Calculated properties

[HISS] O_As near the interface of Al2O3 on In0.5Ga0.5As(001) with As termination, 7.3 Å into the In0.5Ga0.5As from interface 1, the upper As-terminated (001) face of In0.5Ga0.5As against Al2O3, site bonded to 2 Ga + 2 In (remark: one site in one model; the same calculation in HSE06 missed its lab check): thermodynamic charge transition level ε(+1/-1) referenced to the In0.5Ga0.5As valence band maximum = 0.82 eV